Computed values

SevenNet-0 (machine-learned potential) predicts that TlAlF₆ (space group R3̄, no. 148) has an elastic constant C44 of 41.71 GPa, a νH of 0.141, a speed of sound (longitudinal, polycrystalline) of 3.441 km s⁻¹, a transverse sound velocity vt of the polycrystalline aggregate of 2.226 km s⁻¹ and a θD from elastic constants of 303.7 K. PBEsol gives RbCoCrF6 (space group P312) an elastic constant C44 of 10.79 GPa, a maximum local spin moment of 2.808 μB, a νH of 0.358, a speed of sound (longitudinal, polycrystalline) of 3.930 km s⁻¹, a transverse sound velocity vt of the polycrystalline aggregate of 1.850 km s⁻¹ and a θD from elastic constants of 245.4 K. SevenNet-l3i5 (machine-learned potential) predicts that Co₆NiTi₂Si₂ (space group P3m1, no. 156) has an elastic constant C44 of 43.30 GPa, a νH of 0.374, a speed of sound (longitudinal, polycrystalline) of 5.727 km s⁻¹, a transverse sound velocity vt of the polycrystalline aggregate of 2.571 km s⁻¹ and a θD from elastic constants of 376.8 K. PET-OMAD-S (machine-learned potential) predicts that In₂MoO₆ (space group I4̄2m, no. 121) has an elastic constant C44 of 40.75 GPa, a νH of 0.354, a speed of sound (longitudinal, polycrystalline) of 5.781 km s⁻¹, a transverse sound velocity vt of the polycrystalline aggregate of 2.746 km s⁻¹ and a θD from elastic constants of 392.2 K. PET-OMAD-S (machine-learned potential) gives HgBe4S2Te3 (space group R3m) an elastic constant C44 of 26.89 GPa, a νH of 0.298, a speed of sound (longitudinal, polycrystalline) of 4.278 km s⁻¹, a transverse sound velocity vt of the polycrystalline aggregate of 2.296 km s⁻¹ and a θD from elastic constants of 278.3 K. PET-MAD-S 1.6 (machine-learned potential) predicts that Pb₅GeSe₃S₃ (space group P4/mmm, no. 123) has an elastic constant C44 of 13.48 GPa, a νH of 0.293, a speed of sound (longitudinal, polycrystalline) of 3.433 km s⁻¹, a transverse sound velocity vt of the polycrystalline aggregate of 1.858 km s⁻¹ and a θD from elastic constants of 205.3 K. PBEsol gives CdPbAs2 (space group I-42d) an elastic constant C44 of 26.02 GPa, a νH of 0.329, a speed of sound (longitudinal, polycrystalline) of 3.351 km s⁻¹, a transverse sound velocity vt of the polycrystalline aggregate of 1.691 km s⁻¹ and a θD from elastic constants of 182.8 K. PET-OMat-S (machine-learned potential) gives Y₂Co₅As₂ (space group P4/mmm, no. 123) an elastic constant C44 of 65.27 GPa, a νH of 0.282, a speed of sound (longitudinal, polycrystalline) of 5.163 km s⁻¹, a transverse sound velocity vt of the polycrystalline aggregate of 2.845 km s⁻¹ and a θD from elastic constants of 380.5 K.